{"compound": "Si7C", "space_group": "R3, No. 146", "method": "PET-OMat-S (machine-learned potential)", "formation energy from the elements [eV per atom]": 0.27}
{"compound": "BiSb3Se2Te4", "space_group": "Cm, No. 8", "method": "PBE+D3(BJ)", "formation energy from the elements [eV per atom]": -0.21}
{"compound": "Ge2Se3S", "space_group": "C2, No. 5", "method": "r2SCAN+D3(BJ)", "remark": "doubtful: it includes the strain energy of another functional's geometry", "formation energy from the elements [eV per atom]": -0.34}
{"compound": "InSbSeTe2", "space_group": "R3m, No. 160", "method": "PET-OMat-S+D3(BJ) (machine-learned potential)", "formation energy from the elements [eV per atom]": -0.24}